First-principles data

Si(111)/PtSi(110) heterointerface with As atoms occupying Si sites, areal density 0.65 × 10¹⁴ cm⁻²
functional: r2SCAN
remark: a nearly equal site gives another shift; an idealized interface; this method failed its lab check
segregation energy relative to bulk silicon: -0.46 eV
interfacial segregation energy relative to bulk PtSi: -1.17 eV

SiO2/Si(001) rough interface with Te substituted for Si, areal density 1.69 × 10¹⁴ cm⁻²
functional: HSE06
remark: a lone dopant may differ; an idealized interface; this method failed its lab check
segregation energy relative to bulk silicon: -1.30 eV
dopant-induced potential step at the SiO2/Si interface (positive when SiO2 bands rise relative to Si): 0.12 eV

fluorine in an interstitial site at the Si(111)/SiO2 interface, abrupt-interface model, areal density 0.49 × 10¹⁴ cm⁻²
functional: r2SCAN
remark: another sort of site lies lower; an idealized interface; this method failed its lab check
segregation energy relative to bulk silicon: -1.30 eV

InAs/GaSb(001) heterostructure with an interfacial Ga atom replaced by Zn, areal density 1.33 × 10¹⁴ cm⁻²
functional: HSE06
interfacial segregation energy relative to bulk GaSb: -0.04 eV

Sn substituting for Ga or In at the In0.5Ga0.5P/GaAs(001) interface, areal density 0.78 × 10¹⁴ cm⁻²
functional: r2SCAN
interfacial segregation energy relative to bulk GaAs: -0.04 eV
interfacial segregation energy relative to bulk In0.5Ga0.5P: -0.12 eV

Si(110)/TiSi(010) heterointerface with Sn atoms occupying Si sites, areal density 1.59 × 10¹⁴ cm⁻²
functional: HSE06
remark: the contact is strongly strained; an idealized interface; the same calculation in r2SCAN failed its lab check
segregation energy relative to bulk silicon: -0.80 eV
interfacial segregation energy relative to bulk TiSi: -2.40 eV
partition energy in TiSi relative to Si: 1.61 eV

N in place of Si at the interface of TiSi(001) on Si(111), 0.49×10¹⁴ per cm²
functional: r2SCAN
remark: another sort of site lies lower; the contact is strongly strained; an idealized interface; this method failed its lab check
segregation energy relative to bulk silicon: -1.66 eV
interfacial segregation energy relative to bulk TiSi: -1.15 eV

Si0.75Ge0.25/Si(110) heterostructure with an interfacial Ge or Si atom replaced by C, areal density 1.19 × 10¹⁴ cm⁻²
functional: HSE06
remark: the alloy is an ordered stand-in
segregation energy relative to bulk silicon: -0.07 eV
interfacial segregation energy relative to bulk Si0.75Ge0.25: -0.03 eV
partition energy in Si0.75Ge0.25 relative to Si: -0.04 eV
band line-up shift (Si0.75Ge0.25 minus Si): -0.01 eV

Ge(001)/NiGe(010) heterointerface with As atoms occupying Ge sites, areal density 1.55 × 10¹⁴ cm⁻²
functional: HSE06
remark: the reference site may not be converged; an idealized interface; the same calculation in r2SCAN failed its lab check
segregation energy relative to bulk germanium: -0.88 eV
interfacial segregation energy relative to bulk NiGe: -0.28 eV
partition energy in NiGe relative to Ge: -0.60 eV

O substituting for As at the Ag(110)/GaAs(110) interface, areal density 2.2 × 10¹⁴ cm⁻²
functional: HSE06
remark: an idealized interface; the same calculation in r2SCAN failed its lab check on Si and Ge
interfacial segregation energy relative to bulk GaAs: -1.45 eV
change in n-type Schottky barrier height (doped − undoped): -0.09 eV

Pt-for-Pd substitution at the interface of an Pd(001) film on GaAs(001), areal density 1.56 × 10¹⁴ cm⁻²
functional: HSE06
remark: this method puts another site lower; an idealized interface; the same calculation in r2SCAN failed its lab check on Si and Ge
segregation energy relative to bulk palladium: 0.13 eV

Si(111)/TiSi(001) heterointerface with As atoms occupying Si sites, areal density 1.95 × 10¹⁴ cm⁻²
functional: r2SCAN
remark: the contact is strongly strained; an idealized interface; this method failed its lab check
segregation energy relative to bulk silicon: -1.10 eV
interfacial segregation energy relative to bulk TiSi: -0.71 eV
partition energy in TiSi relative to Si: -0.39 eV

Mg in place of Ge or Si at the interface of Ge on Si(001), 1.69×10¹⁴ per cm²
functional: r2SCAN
segregation energy relative to bulk silicon: -0.97 eV
segregation energy relative to bulk germanium: 0.08 eV
transfer energy from bulk Si to bulk Ge: -1.05 eV

Cl as an interstitial at the interface of MoSi2(110) on Si(111), 0.49×10¹⁴ per cm²
functional: r2SCAN
remark: another sort of site lies lower; a nearly equal site gives another shift; the contact is strongly strained; an idealized interface; this method failed its lab check
segregation energy relative to bulk silicon: -2.92 eV

O in place of As or P at the interface of In0.5Ga0.5P on GaAs(001), 1.56×10¹⁴ per cm²
functional: r2SCAN
interfacial segregation energy relative to bulk GaAs: -0.57 eV
interfacial segregation energy relative to bulk In0.5Ga0.5P: -0.01 eV
partition energy E_part (in In0.5Ga0.5P − in GaAs): -0.56 eV

Si0.5Ge0.5/Si(001) heterostructure with an interfacial Ge or Si atom replaced by Al, areal density 0.84 × 10¹⁴ cm⁻²
functional: r2SCAN
remark: the alloy is an ordered stand-in
segregation energy relative to bulk silicon: -0.30 eV
interfacial segregation energy relative to bulk Si0.5Ge0.5: 0.08 eV